DFT results

DD-PBE0 on HSE06 geometries predicts that the (Mg_{Zr} + N_{O}) complex in monoclinic zirconium oxide (charge +2, spin 1/2, on the O site with 3 Zr at a mean 2.09 Å, about C1 symmetry, nucleus: Zr with 7 O at 2.09 to 2.28 Å, 3.31 Å from the atom with the most spin) (remark: the isotropic part is numerically unsure by about 3 MHz; the isotropic part lacks core polarization) has an isotropic ⁹¹Zr hyperfine coupling a of -16.7 MHz.